DFT results

Al0.8La0.2O1.5/Ge insulator-semiconductor interface
functional: r²SCAN
remark: a learned potential made the glass; this method failed its lab check
insulator mass density ρ: 3.713 g cm⁻³
ε_inf (insulator): 2.930

alpha-cesium bifluoride [I4/mcm], free holes
functional: HSE06 with spin–orbit coupling
max. power factor/τ (T = 300 K): 9.6 ×10¹⁰ W/(m K² s)
max. power factor/τ (T = 600 K): 15 ×10¹⁰ W/(m K² s)
max. power factor/τ (T = 900 K): 15 ×10¹⁰ W/(m K² s)

Ca3MnAl3Si2 [P-62m]
functional: r2SCAN with spin–orbit coupling
local orbital moment on Mn for spin quantisation along the c axis: 0.014 Bohr magnetons
orbital contribution to the Mn magnetic moment with spins oriented along the a axis: 0.019 Bohr magnetons

monoclinic Fe2 Pt1 [C2/m]
functional: r²SCAN
platinum electric field gradient (Vzz): -3.80 ×10²¹ V/m²
asymmetry parameter η of the Pt EFG tensor: 0.64

Ca2Ir2Al3 [C2/m]
functional: r²SCAN
Ir quadrupolar coupling constant CQ (absolute value): 529 MHz
position of the highest-frequency peak in the iridium NQR spectrum: 270 MHz

hexagonal Co2 Hf3 In3 [P-62m]
functional: r2SCAN with spin–orbit coupling
magnetic anisotropy energy density: -0.79 MJ/m³
magnetic anisotropy energy (MAE): -0.36 meV per magnetic atom

rhombohedral Li1 Ni2 O6 Te1 [R3]
functional: r2SCAN+U
theoretical direct gap Eg^dir: 0.85 eV
theoretical fundamental gap including spin–orbit effects: 0.79 eV

orthorhombic Fe14 Ir1 Ni1 [Cmmm]
functional: r2SCAN with spin–orbit coupling
magnetic anisotropy energy density: 0.22 MJ/m³
magnetic anisotropy energy (MAE): 0.017 meV per magnetic atom
anisotropy field: 0.23 T
hardness parameter κ: 0.22
theoretical limit of the magnetic energy product (BH)_max: 393 kJ/m³

tetragonal Ca1 F6 Hg1 Na1 [P4_2nm]
functional: r²SCAN
mercury electric field gradient (Vzz): 24.8 ×10²¹ V/m²
asymmetry parameter η of the Hg EFG tensor: 0.25
Hg quadrupolar coupling constant CQ (absolute value): 232 MHz
position of the highest-frequency peak in the mercury NQR spectrum: 117 MHz

monoclinic Co1 Ni3 Pt1 [P2_1/m]
functional: r2SCAN with spin–orbit coupling
magnetic anisotropy energy density: 0.65 MJ/m³
magnetic anisotropy energy (MAE): 0.059 meV per magnetic atom
anisotropy field: 1.8 T
hardness parameter κ: 0.98
theoretical limit of the magnetic energy product (BH)_max: 169 kJ/m³

monoclinic O3 Sm1 V1 [P2_1/c]
functional: r2SCAN+U shifted to the HSE06 gap
remark: 4f levels left out
direct optical absorption onset E_onset at 1 μm⁻¹: 2.96 eV
theoretical E_onset − Eg: 0.17 eV
direct optical absorption onset E_onset at 10 μm⁻¹: 3.04 eV
direct absorption coefficient at 589 nm: 0.00 per μm
ideal solar cell efficiency η (thickness L = 0.5 μm, direct absorption): 4.3 %

rhombohedral Cs1 Ga7 [R-3m], free holes
functional: r2SCAN with spin–orbit coupling
remark: The undoped crystal's own electrons and holes change the coefficient by 10 μV/K or more up to 10²⁰ per cm³ at 300 K, up to 10²⁰ at 600 K and up to 10²⁰ at 900 K, and the second set's often at heavier doping and lower temperature too. Those values, of which some even have their sign reversed, hang on the overlap, and on giving electrons and holes the same relaxation time. r2SCAN can close a real gap. HSE06 gives these bands no gap
max. power factor/τ (T = 600 K): 0.029 ×10¹⁰ W/(m K² s)
max. power factor/τ (T = 900 K): 0.0072 ×10¹⁰ W/(m K² s)

quartz-type germanium dioxide, Y-on-Ge substitution next to a P-on-Ge substitution (Y_{Ge}–P_{Ge})
functional: HSE06
remark: Y_Ge can rearrange into a lower defect
binding energy of the complex for Fermi level in the middle of the gap (positive if bound): 1.35 eV

YScW2N6 [C2/c]
functional: r²SCAN
polaron effective mass m*p (electron): 1.8 m_0
hole effective mass including the polaron correction: 1.4 m_0

Sr3Ag2Au4 [C2/m]
functional: r²SCAN
elastic constant C46: 0.5 GPa

tetragonal Ba1 Bi1 F2 Sr1 [I4mm]
functional: r2SCAN+rVV10
luminous transmittance T_lum for a 10 nm thin film: 86 %